Computed values

## La1 Mn3 O12 V4 [Im-3, No. 204]
r2SCAN+U results
ρ: 5.54 g cm⁻³
energy above the lowest-energy combination of other phases: 27 meV/atom

## BaZrNbSe5 [C2/m]
r²SCAN results
ρ: 5.46 g cm⁻³
energy above the lowest-energy combination of other phases: 124 meV/atom
cohesive energy: 4.82 eV atom⁻¹
total DOS at the Fermi energy: 0.09 per eV per atom

## Co2 Sb2 Se5 [Pmn21, No. 31]
r2SCAN+rVV10 results
ρ: 6.60 g cm⁻³
energy above the lowest-energy combination of other phases: 38 meV/atom
cohesive energy: 3.52 eV atom⁻¹
total DOS at the Fermi energy: 0.19 per eV per atom

## Mn2IrO6 [Pbcn]
r2SCAN+U results
ρ: 7.56 g cm⁻³
energy above the lowest-energy combination of other phases: 49 meV/atom
total DOS at the Fermi energy: 0.07 per eV per atom

## O2 Sc2 Sr1 [Pmmn, No. 59]
r²SCAN results
ρ: 3.41 g cm⁻³
energy above the lowest-energy combination of other phases: 78 meV/atom
cohesive energy: 5.60 eV atom⁻¹
total DOS at the Fermi energy: 0.49 per eV per atom

## Ag4 Te4 W1 [P-1, No. 2]
r2SCAN+rVV10 results
ρ: 8.62 g cm⁻³
energy above the lowest-energy combination of other phases: 37 meV/atom
cohesive energy: 3.51 eV atom⁻¹
total DOS at the Fermi energy: 0.11 per eV per atom

## F7 Fe1 Re1 [Fmmm, No. 69]
r2SCAN+U+rVV10 results
ρ: 4.90 g cm⁻³
energy above the lowest-energy combination of other phases: 63 meV/atom

## Ba1 Na1 P1 [P63/mmc, No. 194]
r²SCAN results
ρ: 3.71 g cm⁻³
energy above the lowest-energy combination of other phases: 53 meV/atom
cohesive energy: 3.09 eV atom⁻¹